Computed values

Q: What does r²SCAN on HSE06 geometries give for a substitutional F impurity at the O site complexed with a substitutional Hf impurity at the Al site (FO–HfAl) in sapphire (alumina) (charge +1, spin 1/2, about C1 symmetry, nucleus: F with 2 Al at 1.77 to 1.96 Å and 1 Hf at 2.10 Å, part of the defect, 2.1 Å from the atom with the most spin) (remark: in a test radical the isotropic part was over 25% off the all-electron value)?
A: The a_iso(¹⁹F) is 395 MHz and the ¹⁹F dipolar hyperfine coupling T (A∥ = A_iso + 2T) is 83.7 MHz.